## CuCrSbO6 (space group P42nm)
r²SCAN+U results
shear modulus: 89 GPa
Young's modulus: 235 GPa

## MnPtAl (space group P63/mmc)
r2SCAN results
shear modulus: 55 GPa
Young's modulus: 146 GPa

## cubic K<sub>3</sub>Pt<sub>4</sub>Pb<sub>4</sub> (space group I-43m)
r2SCAN results
shear modulus: 23 GPa
Young's modulus: 60 GPa

## orthorhombic Tb<sub>3</sub>Co<sub>2</sub>Ge<sub>7</sub> (space group Cmmm)
r2SCAN results
shear modulus: 54 GPa
Young's modulus: 137 GPa

## triclinic Ta<sub>2</sub>Se<sub>9</sub> (space group P-1)
r²SCAN+rVV10 results
shear modulus: 12 GPa
Young's modulus: 31 GPa

## Co2P-type MnFeP
r2SCAN results
shear modulus: 109 GPa
Young's modulus: 274 GPa

## Nd<sub>2</sub>Ti<sub>2</sub>O<sub>7</sub> pyrochlore
r2SCAN results
shear modulus: 103 GPa
Young's modulus: 264 GPa

## tetragonal Zr<sub>4</sub>CN (space group I4<sub>1</sub>md)
r2SCAN results
shear modulus: 95 GPa
Young's modulus: 240 GPa

## cubic Mo<sub>3</sub>Zn<sub>2</sub>N (space group P4<sub>1</sub>32)
r2SCAN results
shear modulus: 112 GPa
Young's modulus: 292 GPa

## Ba2ScAs2 (space group Ibam)
PBEsol results
shear modulus: 16 GPa
Young's modulus: 43 GPa

## TlZr3N2 (space group P63/mmc)
r2SCAN results
shear modulus: 90 GPa
Young's modulus: 228 GPa

## cubic Laves phase HfCo<sub>2</sub>
r2SCAN results
shear modulus: 90 GPa
Young's modulus: 233 GPa

## rhombohedral HfTi<sub>2</sub>N<sub>2</sub> (space group R-3m)
r2SCAN results
shear modulus: 141 GPa
Young's modulus: 349 GPa

## monoclinic Cu<sub>4</sub>GeS<sub>4</sub> (space group P2<sub>1</sub>/c)
r2SCAN results
shear modulus: 27 GPa
Young's modulus: 72 GPa

## orthorhombic RbCuMnS<sub>2</sub> (space group Cmme)
r2SCAN results
shear modulus: 22 GPa
Young's modulus: 56 GPa

## Zr8O3N4 (space group R-3m)
r2SCAN results
shear modulus: 94 GPa
Young's modulus: 246 GPa

## tetragonal CaMg<sub>8</sub>Cu<sub>4</sub> (space group I4/mmm)
r2SCAN results
shear modulus: 26 GPa
Young's modulus: 68 GPa

## monoclinic ordered CuGaSe<sub>1.5</sub>S<sub>0.5</sub> (space group C2)
r2SCAN results
shear modulus: 34 GPa
Young's modulus: 88 GPa

## Ca3SbBO3 (space group P63/mmc)
r2SCAN results
shear modulus: 46 GPa
Young's modulus: 112 GPa

## orthorhombic BaAg<sub>3</sub>Al<sub>2</sub> (space group Cmcm)
r²SCAN+rVV10 results
shear modulus: 28 GPa
Young's modulus: 74 GPa

## tetragonal YIn(PO<sub>4</sub>)<sub>2</sub> (space group I-4m2)
r2SCAN results
shear modulus: 65 GPa
Young's modulus: 171 GPa

## monoclinic Ba<sub>2</sub>GaSn<sub>3</sub> (space group Cm)
r2SCAN results
shear modulus: 25 GPa
Young's modulus: 62 GPa

## IrSb2 (space group P21/c)
r²SCAN+rVV10 results
shear modulus: 84 GPa
Young's modulus: 209 GPa

## monoclinic SrRh<sub>4</sub>Si<sub>3</sub> (space group P2<sub>1</sub>/m)
r2SCAN results
shear modulus: 60 GPa
Young's modulus: 158 GPa